Simulation summary

the gas-phase dissociative electron attachment e⁻ + ZrCl(NMe2) → ZrCl + NMe2⁻ was studied in ωB97M-V//ωB97X-D3(BJ) (remark: not checked against measurements; a ground state's spin is unsure), where its thermochemical threshold energy at 0 K equals 3.49 eV.
Within r2SCAN ΔSCF on r2SCAN+rVV10 geometries, a C atom (in a molecule with no bond to the surface; bonded to 3 H and N; one of 4 alike) of intact adsorbed Zr(NEtMe)4 on amorphous SiO2 with 4.1 OH per nm² (coverage 0.69 per nm²) (remark: its lab check passed, but had no case like this; one small patch, and a learned potential made the glass; the surface is metastable, as it has a lower form; at best metastable, as a reacted form is lower) is found to have a core-level C 1s binding energy (from the vacuum level of the adsorbate-free surface, calibrated to one measured line) of 291.03 eV.